Within r2SCAN+D3(BJ), a 2D sheet of NbSbSe4 (space group C2/m) (number of layers: 1) is found to have a heat of formation of -0.5 eV/atom. Within DD-r2SCANH, Ba2CrNbO6 (space group Fm-3m) (remark: not the ground state) is found to have a theoretical energy gap of 3.8 eV. Within HSE06 hybrid DFT, BaMgS2 (space group Pmmn) is found to have a theoretical E_g^dir of 3.234 eV. A neutral Ag vacancy (site 2 of 2) in AgS2 (space group Cc) (36-atom cell, S-rich) was studied in GGA-PBEsol, where its energy of formation equals 0.9 eV. Within r2SCAN+rVV10, InO7ScSi2 (space group C2) is found to have an electron effective mass m* of 0.54 m₀. A neutral Co vacancy (next to 10 Co and 2 Cu) in Co8Cu (space group I4/mmm) (27-atom cell, Cu-rich) was studied in r2SCAN meta-GGA, where its energy of formation equals 1.7 eV. Within r2SCAN+rVV10, a neutral O interstitial in Ti9VSi6 (space group P312) (32-atom cell) is found to have a DOS near E_F (about ±0.4 eV) of 0.586 states/eV per atom. A neutral Zn-on-Si antisite in Cu2ZnSiSe4 (space group I-42m) (32-atom cell) was studied in r2SCAN meta-GGA, where its average displacement of first-nearest-neighbor atoms away from the defect site equals 0.101 Å and its largest displacement of a host atom equals 0.144 Å. Within DFT-LDA, zirconium orthogermanate (space group I41/a) (remark: doubtful: it includes the strain energy of another functional's geometry) is found to have a heat of formation of -3.0 eV/atom. The (110) surface of CoPtNi2 (space group P4mm) (5.5 Å film) was studied in r2SCAN meta-GGA, where its DOS near E_F (about ±0.2 eV) equals 1.043 states/eV per atom, its spin polarization near E_F equals -71.23 % and its largest atomic spin magnetic moment equals 2.173 μB. Within DFT-LDA, the Nb2Pd (100) surface (space group I4/mcm) (9.5 Å thick layer) is found to have a DOS near E_F (about ±0.2 eV) of 1.196 states/eV per atom. A neutral antimony-on-indium antisite (SbIn) (site 2 of 4) in ordered InP0.5Sb0.5 (space group P1) (32-atom supercell, referenced to the pure elements) was studied in r2SCAN meta-GGA (remark: doubtful), where its energy of formation equals 1.8 eV.